DFT results

Ba6Pt2PdAu (R3), substitutional Cu on the Pt site (site 1 of 2), 1 out of 6 by optPBE-vdW => density of states within about 0.4 eV of the Fermi level 0.628 states/eV per atom
V4AuCuC2 (P-6m2), neutral V vacancy (site 1 of 2), 32-atom cell by PBEsol => density of states within about 0.4 eV of the Fermi level 0.752 states/eV per atom
ZrVTe4, substitutional As on the Te site (next to 1 V and 2 Zr) in a sheet, 1 out of 24 by PBEsol (remark: doubtful) => density of states within about 0.4 eV of the Fermi level 0.638 states/eV per atom, spin polarisation near the Fermi level 26.89 %, net spin moment of the cell 6.247 μB, largest spin moment on one atom 1.428 μB
Ca2ZnNAs (P4/mmm) by LDA => density of states within about 0.4 eV of the Fermi level 0.116 states/eV per atom
Ba2F5 (Ibam) by r²SCAN => density of states within about 0.4 eV of the Fermi level 0.989 states/eV per atom
Ta4GaAlC2 (P-6m2), substitutional N on the C site, 1 out of 8 by PBEsol => density of states within about 0.4 eV of the Fermi level 0.348 states/eV per atom
In5Sn6 (C2/m) by r²SCAN => density of states within about 0.4 eV of the Fermi level 0.427 states/eV per atom
Al4Zr2C5 (C2/m), substitutional Co on the Al site (site 2 of 2), 1 out of 12 by r²SCAN => density of states within about 0.4 eV of the Fermi level 0.224 states/eV per atom, spin polarisation near the Fermi level 3.48 %, net spin moment of the cell 2.595 μB, largest spin moment on one atom 1.939 μB
Sn5Ge2Si3 (Imm2), neutral Ge vacancy (site 1 of 2), 30-atom cell by r²SCAN => density of states within about 0.4 eV of the Fermi level 0.193 states/eV per atom
Sr2Au6Ge3 (P31m), substitutional In on the Au site (3-fold site), 1 out of 18 by r²SCAN => density of states within about 0.4 eV of the Fermi level 0.355 states/eV per atom
YRh2Bi2 (Pmmn), neutral Bi vacancy (10-fold site), cell size N_atoms = 30 by HSE06 => density of states within about 0.4 eV of the Fermi level 0.438 states/eV per atom
Hf2Zr2CN3 (R-3m), neutral Hf vacancy, 32-atom cell by revTPSS => density of states within about 0.4 eV of the Fermi level 0.234 states/eV per atom
MoSi7C8 (I-4m2) by optB88-vdW => density of states within about 0.4 eV of the Fermi level 0.207 states/eV per atom, spin polarisation near the Fermi level -3.08 %, largest spin moment on one atom 1.271 μB
Mg3RhPd2Ga3 (P-62m) by LDA => density of states within about 0.4 eV of the Fermi level 0.389 states/eV per atom
Sr4Sb3 (I-43d), neutral Sb-on-Sr antisite, cell size N_atoms = 28 by rMS-RPBEl => density of states within about 0.4 eV of the Fermi level 0.593 states/eV per atom
Ta3NbMoS10 (R3m), neutral S vacancy (site 4 of 10), cell size N_atoms = 45 by r²SCAN => density of states within about 0.4 eV of the Fermi level 0.474 states/eV per atom